gaseous Pd(O2CH) (name: (formato)palladium) was studied in binary-encounter-Bethe (BEB) theory on Hartree-Fock orbitals with an ωB97M-V threshold (remark: not checked against measurements; Hartree-Fock's electronic state may differ from DFT's), where its total ionization cross section at an incident electron energy of 10 eV equals 0.0191 Å², its total ionization cross section at an incident electron energy of 12 eV equals 0.185 Å², its total ionization cross section at an incident electron energy of 15 eV equals 1.09 Å², its total ionization cross section at an incident electron energy of 20 eV equals 2.98 Å², its total ionization cross section at an incident electron energy of 30 eV equals 5.97 Å² and its total ionization cross section at an incident electron energy of 50 eV equals 8.75 Å². The reaction [C5H7O2]* + HfCp2Me2 → Me* + [C5H7O2]Hf(C5H5)2Me* (HfCp2Me2 = bis(cyclopentadienyl)dimethylhafnium) at a full inhibitor layer of acetylacetone (enol) (bound by Hacac → C5H7O2* + ½ H2; 2.7 per nm²) on clean tungsten (110) surface (supercell area of 1.48 nm²) was studied in r²SCAN+rVV10 (remark: an unconfirmed saddle), where its transition-state Bader charge of the reacting W atom equals 0.08 e, its transition-state Bader charge of the reacting O atom equals -1.26 e, its transition-state Bader charge of the reacting Hf atom equals 2.22 e and its transition-state Bader charge of the reacting C atom equals -0.41 e. Tantalum on the indium site (TaIn) in zinc-blende indium monoarsenide (net charge +2 per defect, number density 1 x 10^20/cm^3, scattering by free charge carriers excluded) was studied in r²SCAN + T-matrix and Boltzmann transport (remark: this method missed its lab check on dopants that give free carriers; the defect's scattering is probably a little low; the change in the bonds probably reaches beyond the atoms calculated; the host's gap nearly or wholly closes in this functional), where its lattice thermal conductivity reduction at 300 K equals 44 % and its additional thermal resistivity at 300 K equals 32 m K/kW. Cl⁻ formation from gaseous MoO2ClBr by electron-induced ion-pair dissociation, leaving MoO2Br⁺ was studied in ωB97M-V//ωB97X-D3(BJ) (remark: not checked against measurements), where its thermodynamic energy threshold E_thr at 0 K equals 9.83 eV. Within r²SCAN+rVV10//rev-vdW-DF2, transfer of C2H4 from adsorbed Ru(C2H4) to the Ru(10-15) surface, leaving a Ru adatom (remark: this method puts whole depositions too far uphill) is found to have a ΔrE for separately adsorbed species of -0.01 eV. diffusion of the Si self-interstitial along the coincidence interface of C54 TiSi2(001) with two sheets of graphene (matched at 1:4 surface cells, rotated by 0.1°, graphene strained by -2.8% and -3.4%, with a the shortest axis and c the longest) was studied in RPBE+D4 (remark: the same calculation in r2SCAN missed its lab check; an idealized interface; its dispersion energy is unsure), where its segregation energy referenced to the identical defect in bulk TiSi2 (negative values favor segregation) equals -1.92 eV. Within HSE06 on r²SCAN geometries, an O atom (neighbours Ga at 1.81 Å (which has 4 O), In at 2.18 Å (5 O), In at 2.18 Å (6 O); 2.78 Å from the defect) at an O vacancy (charge +1; the missing O was bonded to 1 In, 1 Ga and 1 Zn; nearest metals In at 1.9 Å, Zn at 2.0 Å, Ga at 2.7 Å, Zn at 3.4 Å and Ga at 3.5 Å) in a-InGaZnO (In:Ga:Zn = 1:2:1) (remark: a learned potential made the glass; it may ionize in a larger cell; this form is never the stable one in HSE06) is found to have a s-orbital spin population in the atom's PAW sphere of 0.006 electrons and an atomic p spin population (PAW sphere) of 0.035 electrons. The removal of one surface atom as H2O(g) on a-HfO2 (6.7 OH/nm²) with 6.7 HCl/nm² adsorbed (cell area 1.20 nm²) was studied in r²SCAN+rVV10 (remark: not checked against measurements; a rebuilt layer, which a real surface needn't reach; an upper bound; one patch of a glass that a learned potential made), where its ΔE_removal at the most favorable site found, with any ligands drawn from the surface equals 0.69 eV. Within r²SCAN+rVV10, Pca2₁ HfO2 with 3.12% Ba on cation sites, compensated by vacancies on 1.56% of O sites (mechanically free, single Hf31BaO63 SQS, monodomain, long axis as 1, polarization as 3, sign of P taken from the fluorite reference) (remark: not checked against measurements) is found to have a piezoelectric modulus d33 of -2.1 pm/V, a piezoelectric modulus d31 of -2.5 pm/V, a piezoelectric modulus d32 of -2.6 pm/V, a piezoelectric modulus d15 of -2.7 pm/V, a piezoelectric modulus d24 of 5.8 pm/V and an effective piezoelectric coefficient d33,f of a clamped film along c of -3.72 pm/V. The reaction SiH2Cl2 → SiH2Cl* + Cl* (dissociative adsorption) on pristine Mo(110) surface (surface supercell of 1.12 nm²) was studied in r²SCAN+rVV10 (remark: not checked against measurements), where its adsorption energy before reaction, E(adsorbed) − E(separated) equals -2.87 eV and its reaction energy from separated reactants to product equals -3.90 eV. Within CCSD(T)//ωB97X-D3(BJ), the gas-phase dissociation AlMe3(OMe2) → AlMe3 + Me2O (remark: not checked against measurements) is found to have an energy required to break the bond at T = 0 K of 0.88 eV. Within DFT (r2SCAN), a vacant O site near the interface of amorphous Al2O3 on bixbyite-phase In2O3(001) (7.3 Å into the bixbyite In2O3 from interface 1, total charge 0, reaction: the O vacancy + H2 → 2 H on its cations) (remark: one path at one site in one model; an end point may not be fully relaxed; may include a change elsewhere in the stack; not checked against measurements) is found to have a saddle-point energy relative to the neutral site and H2 at infinite separation of 1.79 eV and a final-state energy on the reaction path, measured from the unreacted neutral site and isolated H2 of 0.43 eV. CH2 adsorbed on bare Ir(111) (coverage 0.98 per nm², intact) was studied in r²SCAN+rVV10 (remark: at best metastable, as a reacted form is lower in r2SCAN+rVV10), where its Bader net charge on the adsorbed molecule or its fragments equals -0.22 e, its ΔWF on adsorption equals -0.24 eV and its absolute value of the Hirshfeld magnetic moment on the adsorbate equals 0.00 Bohr magnetons. Within harmonic transition-state theory on rev-vdW-DF2, the surface reaction CH2N_ads → HCN_ads + H_ads on HfN(100), Hf/N termination (remark: this method missed its lab check on barriers; the program warned about an electronic state) is found to have a base-10 logarithm of the forward reaction rate constant in s⁻¹ at 200 °C of 6.4, a base-10 logarithm of the forward reaction rate constant in s⁻¹ at 300 °C of 7.3, a base-10 logarithm of the forward reaction rate constant in s⁻¹ at 400 °C of 7.9 and a log10(k_rev/s⁻¹) at 300 °C, per site at unit coverages of 6.6. An osmium interstitial (Os_i) in OsAl (space group Pm-3m) was studied in DFT (PBEsol) (remark: not checked against measurements), where its effective formation energy at 300 °C and exact stoichiometry equals 6.29 eV. the gas-phase reaction Sn(CH2SiMe3)Cl3 → SnCl3 + CH2SiMe3 was studied in a collision-limit estimate on CCSD(T)//PBE0-D3(BJ) (remark: not checked against measurements), where its log10 of an upper bound on the high-pressure rate constant in s⁻¹ at 200 °C equals -12.8, its log10 of an upper bound on the high-pressure rate constant in s⁻¹ at 300 °C equals -7.0 and its log10 of an upper bound on the high-pressure rate constant in s⁻¹ at 400 °C equals -2.9. Within DFT (r2SCAN), a-In-Zn-O (In:Zn = 2:1) containing an F_i defect (-1 charge state, F as fluoride coordinated to three In atoms at 2.17, 2.19 and 2.50 Å) (remark: a learned potential made the glass) is found to have a wavenumber of the highest harmonic normal mode of the defect in a frozen host of 378 cm-1 and a net atomic charge of that F from Bader analysis of -0.80 e. Within DFT (r2SCAN), Sr-doped monoclinic HfO2 (P21/c) with Sr on 3.12% of cation sites and charge-compensating vacancies on 1.56% of O sites (in-plane lattice fixed to the polar phase's (001) plane at -3% biaxial strain, most stable orientation of this phase, one Hf31SrO63 special quasirandom structure) (remark: not checked against measurements) is found to have an energy difference from the polar Pca2_1 film, E − E_film(Pca2_1) of -38.1 meV per formula unit. Within r²SCAN+rVV10, tetragonal P42/nmc ZrO2 with C substituting 3.12% of the cations (fully relaxed, single Zr31CO64 SQS) (remark: not checked against measurements; the cell is held, and may deform if free) is found to have an average ion-clamped dielectric constant ε∞ of 5.03. a shorted capacitor of wurtzite GaN (0001) between N-ended TaN(111) electrodes (8 cation planes thick, rock-salt TaN strained to fit the film, abrupt single-domain model, planes counted from the interface that the polarization points away from) was studied in r²SCAN+rVV10 (remark: not checked against measurements; an electrode reconstructed), where its DOS(EF) of cation plane 7 equals 0.0026 per eV per cation and its DOS(EF) of cation plane 8 equals 0.018 per eV per cation. Within DD-PBE0 on HSE06 geometries, cobalt on the indium site (CoIn) in cubic diindium trioxide (charge 0, spin 2, on the In site with 6 O at a mean 2.18 Å, about S6 symmetry, nucleus: Co with 6 O at 2.06 to 2.08 Å, part of the defect and with the most spin) (remark: not checked against measurements) is found to have an e²Qq/h (⁵⁹Co) of -189 MHz. Within r²SCAN+rVV10, Ag_3 on clean Si(100)-p(2×2) with buckled dimers (lowest-energy 3D or upright configuration) (remark: the heaped form may be barely stable, or a saddle) is found to have a d_min(Ag-Ag) in the cluster of 2.63 angstrom, a shortest bond length to surface Si of 2.40 angstrom, a sum of the Bader charges of the cluster atoms of -0.18 e, a total Hirshfeld spin moment of the cluster of 0.0 Bohr magnetons and a metal–support adhesion energy of the whole cluster, with the free cluster held in its adsorbed shape (positive if bound) of 4.16 eV. Within r²SCAN ΔSCF, interstitial F next to interstitial F in InGaZnO4 (space group P2/m) (Ga and Zn ordered in rows, charge 0, on the O site with 2 Ga at 1.89 to 1.90 Å and 2 Zn at 1.99 to 2.34 Å, atom: F with 2 Ga at 1.92 to 1.94 Å, 1 Zn at 2.30 Å, 1 F at 2.42 Å and 4 O at 2.43 to 2.47 Å, part of the defect) (remark: such values missed their lab check, which had only other elements) is found to have a F 1s BE shift referenced to the fluorine-on-oxygen defect with charge +1 of -1.23 eV, an initial-state contribution to the F 1s core-level shift relative to substitutional F on the O site in charge state +1 of -1.65 eV and a final-state relaxation contribution to the F 1s BE shift (reference: F on the O sublattice at charge +1) of 0.42 eV. An interstitial ruthenium atom (Ru_i) in wurtzite gallium mononitride (space group P6_3mc) (net magnetization 0 μB (q = +2), 1 μB (q = +1)) was studied in DFT (r2SCAN) (remark: one charge is never the lowest (negative U); from an extrapolated curve; such barriers missed their lab check, and real ones can be far lower), where its classical electron trapping barrier from configuration-coordinate potential energy curves, defect charge +2 before capture equals 0.07 eV, its Marcus barrier for conduction-band electron capture by the +2 charge state equals 0.08 eV and its nonradiative hole capture barrier in the Marcus approximation, charge state +1 before capture equals 0.42 eV.